crystal, space group, case, functional, result
AgCu₄, "C2/m, no. 12", "Mn_Cu center, 1 in every 24 substituted", PBEsol, density of states within about 0.4 eV of the Fermi level 0.322 states/eV per atom; spin polarisation near the Fermi level -11.37 %; net spin moment of the cell 3.912 μB; largest spin moment on one atom 3.677 μB
indium monoantimonide-IV, "Cmcm, no. 63", -, OFR2, density of states within about 0.4 eV of the Fermi level 0.341 states/eV per atom